Task: estimate the ωB97X-D3(BJ) result for the reactant complex of the gas-phase protolysis MoO2(acac)2 + (CH3)3CNH2 → MoO2((CH3)3CNH)(acac) + Hacac (singlet; Hacac: acetylacetone (enol), acac: acetylacetonate).
Answer: Mo-O distance (bond that the reaction breaks) 1.94 Å, Mo-O Mayer bond order (bond that the reaction breaks) 0.77, H-N distance (bond that the reaction breaks) 1.03 Å, H-N Mayer bond order (bond that the reaction breaks) 0.92, Mo-N distance (bond that the reaction forms) 2.36 Å and Mo-N Mayer bond order (bond that the reaction forms) 0.38

Q: What does harmonic transition-state theory on r²SCAN+rVV10//rev-vdW-DF2 give for the reaction Ru(dmpd)2* → Ru(CH3C(CH)CHC(CH2)CH3)(dmpd)* + H* on Ru(10-15) precovered with 1.2 dmpd per nm² (1.69 nm² cell, dmpd: 2,4-dimethylpentadienyl) (remark: the same calculation in rev-vdW-DF2 missed its lab check on clean surfaces' barriers; may be too fast, as any rise to the separated fragments isn't counted)?
A: The log10 of the reaction probability per collision from the gas (300 °C, if the layer doesn't block it) is 0.0.

Task: estimate the LAK on r²SCAN geometries result for a Zn atom (bonded to 4 O; 3.25 Å from the defect) at an O vacancy with one H 2.1 Å away (charge +1; as H on metal; the missing O was bonded to 3 Ga; the metals nearest to the vacant site are Ga at 1.9 Å, Ga at 2.2 Å, Ga at 2.4 Å, Zn at 2.6 Å and Zn at 2.7 Å) in amorphous GaZnO_x (Ga/Zn = 1/2) (remark: such values missed their lab check; a learned potential made the glass).
Answer: quadrupole coupling C_Q of ⁶⁷Zn 18.8 MHz

Q: What does transition-state theory on RPBE//r²SCAN+rVV10 give for the reaction H* + H* → H2(g) (recombinative desorption) at two bonded surface atoms (In-H and Sb-H) on otherwise bare InSb(110) (1.80 nm² cell) (remark: r2SCAN+rVV10 missed its lab check on barriers)?
A: The log10 of the rate constant of crossing the barrier in s⁻¹ (300 °C) is 4.6, the log10 of the rate constant of crossing the barrier in s⁻¹ (400 °C) is 5.8 and the log10 of the rate constant of crossing the barrier in s⁻¹ (500 °C) is 6.8.

Task: estimate the r²SCAN ΔSCF on r²SCAN+rVV10 geometries result for an F atom (bonded to Xe) of intact adsorbed XeF2 on amorphous HfO2 surface with F at an areal density of 6.7 atoms/nm² (coverage 0.84 per nm²) (remark: not checked against measurements; one small patch, and a learned potential made the glass; the surface is metastable, as it has a lower form; at best metastable, as a reacted form is lower; less sure, as electrons probably drifted into a level that the hole pulls down).
Answer: core-level F 1s binding-energy shift (relative to F bonded to Xe in gaseous XeF2) -0.47 eV and final-state (screening) part of the F 1s shift (relative to F bonded to Xe in gaseous XeF2) -2.24 eV

Q: What does r²SCAN on HSE06 geometries give for a Mn dopant on a Ga site neighboring an In dopant on a Ga site in gallium nitride (charge 0, spin 2, about Cs symmetry, nucleus: Ga with 4 N at 1.94 Å, 3.26 Å from the atom with the most spin, mean of 2 alike) (remark: the isotropic part lacks core polarization; in a test radical the isotropic part was over 25% off the all-electron value)?
A: The isotropic ⁶⁹Ga hyperfine coupling a is 12.8 MHz and the axial ⁶⁹Ga hyperfine coupling b (A∥ = a + 2b) is 0.72 MHz.

Q: What does HSE06-D3(BJ)//r²SCAN+rVV10 with a ωB97M-V cluster correction give for the etch step (*Si)2(*SiH)Si• + IF5(g) → (*Si)2(*SiH)SiF + IF4(g) (the dangling bond taking F from IF5) on silicon (100) surface in the 2×1 reconstruction with one hydrogen atom at each end of every dimer (1.18 nm² cell) (remark: r2SCAN+rVV10 missed its lab check on barriers; semilocal DFT tends to lower or remove radicals' barriers)?
A: The activation barrier (from the adsorbed state) is 0.41 eV and the transition-state energy (relative to the separated reactants) is 0.05 eV.

Task: estimate the PBE0-D3(BJ) on r²SCAN+rVV10 geometries result for the reaction Si-Si + HCl → Si-Cl + H-Si of one molecule with one Si-Si bond in amorphous SiOₓ with x = 1.75 (modelled as Si40O70) (at one 2.35 Å bond picked for a low transition state, with the attacked Si bonded to 3 O and 1 Si, and the leaving Si to 3 O and 1 Si at angles of 102°, 103° and 132° to the bond) (remark: the glass is a bond-switching model; the highest of 2 saddles).
Answer: theoretical gap of the cell at Γ (at the transition state) 6.08 eV